Calculated properties

lone Sn ad-atom on Os(0001)
functional: RPBE
remark: the same calculation in r2SCAN+rVV10 missed its lab check on metal adatoms
adsorption energy referenced to the isolated gas-phase atom (negative if bound): -3.972 eV

Si2CN4 (space group Aea2, orthorhombic), Ti_{i} defect
functional: HSE06
remark: a lower state may be missing; less sure for a partly filled d or f shell; a charge may not be stable; the carriers may be the host's own; the host's gap may be too narrow; this method missed its lab check
(-2/-3) CTL above the VBM: 5.70 eV
(-2/-3) CTL below the CBM: 0.08 eV

indium gallium oxide (amorphous, 2 In per 1 Ga), O atom (bonded to 1 In and 2 Ga; 2.20 Å from the defect) at interstitial H (charge +1; as a hydroxyl; nearest metals In at 2.6 Å, In at 2.6 Å, In at 2.8 Å, Ga at 2.8 Å and Ga at 3.0 Å)
functional: HSE06 on r²SCAN geometries
remark: such values missed their lab check; a learned potential made the glass
¹⁷O C_Q: 5.24 MHz

bare monoclinic ZrO2(001), etch step *ZrBr + HBr(g) → *ZrBr-Br + H (on 1 O), where Br is shared with Zr (HBr splitting its H-Br bond; once the site has reacted with 1 HBr), 1.07 nm² cell
functional: r²SCAN+rVV10
remark: the saddle may be that of another motion; the surface is metastable, as it has a lower form; charges from the smooth valence density
q_Bader(TS) summed over the atoms from the gas: 0.01 e